DFT results

With DD-r²SCANH with spin-orbit coupling, we obtain for ordered In0.5Ga0.5Te in Cm an excess of the least direct gap over the band gap by DD-r2SCANH of 0.06 eV. Calculations on Cs2NaP7 in P1 with DD-r²SCANH with spin-orbit coupling yield an excess of the least direct gap over the band gap by DD-r2SCANH of 0.05 eV.